TiCoAl (space group I4mm), -0.5% axial strain in the [001] direction; HSE06; computed bandgap 0.00 eV
Zr2S3Te (space group P3m1); TM; computed bandgap 0.00 eV
TiTa2NbC4 (space group P4/mmm); SevenNet-l3i5 (machine-learned potential) (remark: without LO-TO splitting); top zone-centre optical mode 666 cm^-1
BaCu2Al (space group R-3m), +1.5% axial strain in the [0001] direction; optB86b-vdW; mean density of states in a window of roughly ±0.2 eV centred on E_F 0.519 states/eV per atom; average electron speed at the Fermi level 5.725 10⁵ m/s
SrIrGe2 (space group R-3m); optB86b-vdW+U; cell volume per atom 21.2 Å3/atom
PdAu4Sn (space group C2/m), (010) biaxial strain, ε = +0.75%; LDA; cell volume per atom 17.2 Å3/atom
NaCl-type ThN; TPSS; mean density of states in a window of roughly ±0.2 eV centred on E_F 0.476 states/eV per atom; average electron speed at the Fermi level 7.286 10⁵ m/s
SrGa2B2N (space group I4/mmm), at 5 GPa; HSE06; computed bandgap 0.00 eV
Cu2HgIn2Se5 (space group Cm); SCAN0; computed bandgap 1.12 eV
Mg2PbSiSb4 (space group I-4), (001) biaxial strain, ε = -0.8%; HSE12; computed bandgap 0.84 eV
Al2B3N5 (space group Imm2); PET-OMAD-S (machine-learned potential); cell volume per atom 7.6 Å3/atom
NaAg3ZrTe4 (space group P-43m); r²SCAN; lowest zone-center optical phonon frequency (negative if imaginary) 34.81 cm^-1; mean electronic dielectric constant ε_∞ 6.035; n_∞ (orientational average) 2.457; signed birefringence (n_ε − n_ω) 0.000
MgScZn4 (space group Pmmm); HSE06; bulk modulus 68 GPa
MnFe7N2 (space group I4/mmm); r²SCAN (remark: not the ground state); lowest zone-center optical phonon frequency (negative if imaginary) 44.62 cm^-1
TiN (space group P-6m2); r²SCAN+rVV10; mean density of states in a window of roughly ±0.2 eV centred on E_F 0.436 states/eV per atom; average electron speed at the Fermi level 2.967 10⁵ m/s; spin polarization P close to the Fermi level 39.62 %; maximum local spin moment 0.528 μ_B
InAl3N3P (space group Pm), (001) biaxial strain, ε = -1.5%; HSE06; computed E_g (direct) 0.672 eV
Sc4Zn3Al (space group R-3m); PET-MAD-S 1.6 (machine-learned potential); lowest zone-center optical phonon frequency (negative if imaginary) 95.59 cm^-1
ScZnPO (space group P4/nmm); GGA-PBEsol; bulk modulus 95 GPa
MgIn2SiO6 (space group R-3); RS-DDH; computed bandgap 4.59 eV
NbNi6Cd (space group P4/mmm); r²SCAN; volumetric mass density 9.462 g/cm3; mean nearest-neighbor separation 2.552 Å; a-axis lattice constant 3.668 Å; lattice constant c 7.270 Å; average Nb-site bond length (12 nearest neighbors) 2.556 Å
Rb2CaCl2I2 (space group I4/mmm), (001) biaxial strain, ε = +1%; DD-RSH-CAM; computed bandgap 6.80 eV
In3GaN4 (space group P-4m2); r²SCAN (remark: without LO-TO splitting); top zone-centre optical mode 623 cm^-1
Sn3Pb3S2Se4 (space group C2), (010) biaxial strain, ε = +0.5%; PET-OMat-S (machine-learned potential); lowest zone-center optical phonon frequency (negative if imaginary) -33.82 cm^-1
HfZr2Pt3In3 (space group Amm2); r²SCAN; ΔE_f -0.90 eV atom⁻¹